With transition-state theory on HSE06-D3(BJ)//r2SCAN+rVV10, we obtain for the etch step (*O)SiCl3 + HCl(g) + H2O(g) → *OH + H2O(g) + SiCl4(g) (HCl breaking the last Si-O back bond, with H2O as the proton's relay; once the site has reacted with 1 HCl) on hydroxylated α-quartz SiO2(0001) (9.7 geminal silanols/nm²) (cell area 1.44 nm²) (remark: r2SCAN+rVV10 missed its lab check on barriers; a higher saddle may lie on the way; a proton is already shared or passed in the adsorbed state) a log₁₀[k(250 °C)/s⁻¹] for reaction from the adsorbed complex of 1.1 and a log₁₀[k(600 °C)/s⁻¹] for reaction from the adsorbed complex of 6.4.